Calculations on Ba5SrZrO8 [Immm] with rigid-ion Morse (force field) yield a Hill-averaged shear modulus GH of 32.55 GPa, a VRH Young's modulus of 82.47 GPa, a largest normal-mode wavenumber at the simulation cell's Brillouin-zone center of 652.8 cm⁻¹, an energy of mixing ΔE_mix (reference states: Sr6ZrO8 and Ba6ZrO8, both in space group Fm-3m) of 7.414 meV per atom, a νH of 0.267 and a longitudinal sound velocity vl (polycrystalline) of 4.370 km s⁻¹.

With PBEsol+DMFT, we obtain for Sn substituting for Ta (site 1 of 2) in HfTa2MoC4 [I-4m2] (25% Sn) a maximum dynamically screened moment of a d shell in the paramagnetic state of 0.101 Bohr magnetons and a largest instantaneous d-shell magnetic moment of 1.735 Bohr magnetons.

With HSE06, we obtain for Cu2TlInTe4 [#5] a calculated energy gap of 0.39 eV.

With LDA, we obtain for the (100) face of LaRhNiSnAs [#129] (6.4 Å slab) (remark: doubtful: it includes the strain energy of another functional's geometry) a surface energy of 1.30 J/m².

With HSE06, we obtain for the (100) face of La3IrPt2 [#12] (13.7 Å slab) a N(E) within ~0.2 eV of EF of 0.507 states/eV per atom.

Calculations on ZnInAsTe [R3m] with PET-OMat-S (machine-learned potential) (remark: without LO-TO splitting) yield an ω_max(Γ) of 213 cm⁻¹.

Calculations on the (110) face of MoIr [#123] (3.9 Å slab) with r²SCAN yield a workfunction of 4.55 eV.

Calculations on a 2D slab of HgVO3 [#2] (1 layer thick) with r2SCAN+D3(BJ) yield an E_vac − E_VBM of 8.02 eV.

With HSE12, we obtain for the (110) surface of Ag2HgGeS2Te2 [Fmm2] (9.0 Å film) (remark: doubtful: this k-mesh is coarse for a metal) an E_vac − E_VBM of 5.71 eV.

Calculations on a sheet of IrNiSe4 [C2/m] (2 layers) with r2SCAN+rVV10 yield a cleaving energy of 0.68 J/m².

Calculations on LaAg5F8 [#119] with PBEsol yield a bulk modulus B of 73 GPa.

Calculations on a Re substitutional on Ge (Re(Ge)) in GeAs2Te4 [#166] (1/4 substitution) with r2SCAN+rVV10 (remark: doubtful: the moment doesn't fit the electron count, so bands are partly filled on this k-mesh) yield a total magnetization of the cell of 1.294 Bohr magnetons and a maximum site-projected spin moment of 1.164 Bohr magnetons.

With LDA, we obtain for Co7Ni [#225] a formation energy of 0.02 eV/atom.

With HSE06, we obtain for Ga substituting for Mg in MgCu2Zn4 [I4/mmm] (1 in 4) a N(E) within ~0.4 eV of EF of 0.271 states/eV per atom.

With r²SCAN, we obtain for the (010) face of La2C2O [#15] (4.3 Å slab) a surface energy of 0.88 J/m².

Calculations on the (100) face of HfRuPdGa [#119] (6.3 Å slab) with PBEsol yield a surface energy of 2.14 J/m².

Calculations on a 2D slab of Mo3Re2S10 [#8] (1 layer thick) with rVV10 yield a cleaving energy of 0.48 J/m².

Calculations on a neutral vacant Se site (Vac(Se)) (next to 2 Cd, 1 Hg and 1 Zn) in CdHgZn2Se4 [#6] (32-atom supercell) with HSE06 yield a calculated largest energy gap near the Fermi level of 1.945 eV and a calculated HOMO-LUMO gap of 1.945 eV.

With BEEF-vdW, we obtain for Zn2SnGeAs4 [#82] (remark: doubtful: it includes the strain energy of another functional's geometry) a formation energy of -0.15 eV/atom.

With PBEsol+DMFT, we obtain for a Mg substitutional on Ti (Mg(Ti)) in TiS [#194] (1/18 substitution) a maximum dynamically screened moment of a d shell in the paramagnetic state of 0.316 Bohr magnetons and a largest instantaneous d-shell magnetic moment of 1.639 Bohr magnetons.

Calculations on 1T-HfTe2 [P-3m1] with r2SCAN+rVV10 yield a N(E) within ~0.4 eV of EF of 0.206 states/eV per atom.

With HSE06, we obtain for neutral La on the Ba site (La(Ba)) in Ba3MgLa3Se8 [#166] (30-atom supercell) a N(E) within ~0.4 eV of EF of 0.230 states/eV per atom.

Calculations on a neutral Ru vacancy in TiRuCoGe [F-43m] (32-atom cell) with BEEF-vdW yield a N(E) within ~0.4 eV of EF of 0.550 states/eV per atom, an electron spin polarization in an energy window around EF of 58.36 %, a total magnetization of the cell of 6.002 Bohr magnetons and a maximum site-projected spin moment of 0.924 Bohr magnetons.

Calculations on Pt5Cu4 [#1] with r²SCAN yield a N(E) within ~0.4 eV of EF of 0.763 states/eV per atom.